Formula; Symmetry; Theory; Density ρ [g/cm³]; E_compound − E_competing phases [meV per atom]; E_coh per atom [eV per atom]
Sr2RhHfO6; P21/c; DFT-r2SCAN; 7.16; 0; 6.00